Within DFT (r2SCAN), Hf₄InGaN₂ (space group #187) is found to have a volume of 16.1 Å³/atom.
Within SOGGA, WTiPd₄ (space group #123) is found to have a volume of 14.6 Å³/atom.
Within PBEsol+D3(BJ), KCdSbCl6 (space group P312) is found to have a volume of 28.2 Å³/atom.
Within DFT (PBEsol), In₃GaSb₄ (space group #166) is found to have a volume of 26.4 Å³/atom.